Formula  Case  Theory  Remark  Result
Cl_O defect in a-In-Ga-Zn-O with a cation ratio of In:Ga:Zn = 5:1:3  charge +1, as a chloride ion, with Cl bonded to Zn at 2.57 Å, In at 2.60 Å, In at 2.73 Å, In at 2.77 Å  DFT (r2SCAN)  a learned potential made the glass  highest harmonic wavenumber of the defect's atoms, with the host held 253 cm-1; Bader charge of that Cl -0.69 e
F interstitial in amorphous In-Zn-O (In:Zn = 1:3)  charge: -1, species: fluoride, F neighbors: Zn 2.03 Å, Zn 2.05 Å  DFT (r2SCAN)  a learned potential made the glass  highest harmonic wavenumber of the defect's atoms, with the host held 342 cm-1; Bader charge of that F -0.80 e
amorphous indium gallium oxide (1:5 In:Ga) with one O replaced by F  charge: +1, species: fluoride, F neighbors: Ga 1.96 Å, Ga 2.03 Å  DFT (r2SCAN)  a learned potential made the glass; it settled at another place or with other bonds  highest harmonic wavenumber of the defect's atoms, with the host held 410 cm-1; Bader charge of that F -0.79 e
interstitial Cl in amorphous In-Ga-Zn oxide (In:Ga:Zn = 2:2:1)  charge -1, as a chloride ion, with Cl bonded to In at 2.54 Å  DFT (r2SCAN)  a learned potential made the glass  highest harmonic wavenumber of the defect's atoms, with the host held 224 cm-1; Bader charge of that Cl -0.68 e